DFT results

## C13H17N3O (space group Cc)
r2SCAN meta-GGA results
r2SCAN Eg w/o SOC: 4.54 eV

## C7H4IN (space group P21/c)
r2SCAN meta-GGA results
r2SCAN Eg w/o SOC: 3.20 eV